{"formula": "ZrMo₂O₈", "case": "Nb on the Mo site in a sheet, x_Nb = 16.7%", "xc": "DFT-PBEsol", "total spin moment ms of the cell [μB]": 1}
{"formula": "ZnCdSe2", "sg": "R3m", "case": "neutral Cd vacancy, 28-atom cell", "xc": "DFT-PBEsol", "remark": "doubtful: the moment doesn't fit the electron count, so bands are partly filled on this k-mesh", "total spin moment ms of the cell [μB]": 0.542, "highest spin magnetic moment among all atomic sites [μB]": 0.046}
{"formula": "InAl₂N₃", "sg": "Cm", "case": "neutral N-site vacancy (site 3 of 6), 36 atoms/cell", "xc": "DFT (LDA)", "remark": "doubtful", "total spin moment ms of the cell [μB]": 0.342, "highest spin magnetic moment among all atomic sites [μB]": 0.030}
{"formula": "rhombohedral KNbO₃", "case": "Ti on the Nb site, 1-in-7 replacement", "xc": "WC", "total spin moment ms of the cell [μB]": 0.985, "highest spin magnetic moment among all atomic sites [μB]": 0.091}
{"formula": "ordered Li₂MgSi₀.₅Sn₀.₅", "sg": "Cmm2", "case": "neutral Si-site vacancy, 32 atoms/cell", "xc": "DFT-PBE", "remark": "doubtful: the moment doesn't fit the electron count, so bands are partly filled on this k-mesh", "total spin moment ms of the cell [μB]": 0.739, "highest spin magnetic moment among all atomic sites [μB]": 0.014}
{"formula": "Cr₂MnO₄", "sg": "I4₁/amd", "case": "Bi on the Mn site, 1-in-4 replacement", "xc": "DFT-PBEsol", "remark": "doubtful: the moment doesn't fit the electron count, so bands are partly filled on this k-mesh", "total spin moment ms of the cell [μB]": 9.775, "highest spin magnetic moment among all atomic sites [μB]": 4.171}
{"formula": "ordered W₀.₅Mo₀.₅Se₂", "sg": "P6̄m2", "case": "neutral Cu at an interstitial site, 24-atom simulation cell, +3% equibiaxial strain parallel to (0001)", "xc": "PBE+D3(BJ)", "remark": "doubtful", "total spin moment ms of the cell [μB]": 0.246, "highest spin magnetic moment among all atomic sites [μB]": 0.040}
{"formula": "Ti3MnO8", "sg": "P63mc", "case": "neutral Mn-on-Ti antisite, 24-atom cell", "xc": "DFT-PBE", "total spin moment ms of the cell [μB]": 9, "highest spin magnetic moment among all atomic sites [μB]": 2.769}
{"formula": "LaTaN₂O", "sg": "Fmmm", "case": "C on the N site (6-fold site), 1-in-12 replacement", "xc": "DFT (r2SCAN)", "remark": "doubtful: the moment doesn't fit the electron count, so bands are partly filled on this k-mesh", "total spin moment ms of the cell [μB]": 0.875, "highest spin magnetic moment among all atomic sites [μB]": 0.253}
{"formula": "β-Si₃N₄", "case": "Al on the Si site, 1-in-12 replacement", "xc": "DFT-PBE", "remark": "doubtful", "total spin moment ms of the cell [μB]": 0.374, "highest spin magnetic moment among all atomic sites [μB]": 0.115}
{"formula": "spinel MgCr₂S₄", "case": "Pd on the Cr site, x_Pd = 25%", "xc": "vdW-DF-C09", "remark": "doubtful: the moment doesn't fit the electron count, so bands are partly filled on this k-mesh", "total spin moment ms of the cell [μB]": 8.443, "highest spin magnetic moment among all atomic sites [μB]": 2.801}
{"formula": "ordered GaP₀.₇₅As₀.₂₅", "sg": "P3m1", "case": "Ge on the As site, 1-in-4 replacement", "xc": "DFT-PBE", "remark": "doubtful: the moment doesn't fit the electron count, so bands are partly filled on this k-mesh", "total spin moment ms of the cell [μB]": 0.556, "highest spin magnetic moment among all atomic sites [μB]": 0.103}
{"formula": "α-Al2O3", "sg": "R-3c", "case": "Ti substituting for Al, 1 in 16", "xc": "DFT (r2SCAN)", "total spin moment ms of the cell [μB]": 1, "highest spin magnetic moment among all atomic sites [μB]": 0.883}
{"formula": "ordered Mg₀.₃₇₅Zn₀.₆₂₅O", "sg": "Amm2", "case": "neutral Mg-site vacancy (site 2 of 2), 32 atoms/cell", "xc": "PBE+rVV10L", "remark": "doubtful: the moment doesn't fit the electron count, so bands are partly filled on this k-mesh", "total spin moment ms of the cell [μB]": 1.875, "highest spin magnetic moment among all atomic sites [μB]": 0.326}
{"formula": "Li₂BiNbO₆", "sg": "R3̄", "case": "Sn on the Nb site, 1-in-4 replacement", "xc": "DFT-PBE", "total spin moment ms of the cell [μB]": 1, "highest spin magnetic moment among all atomic sites [μB]": 0.087}
{"formula": "rock salt MgO", "case": "P on the O site, 1-in-16 replacement", "xc": "DFT (LDA)", "total spin moment ms of the cell [μB]": 1, "highest spin magnetic moment among all atomic sites [μB]": 0.711}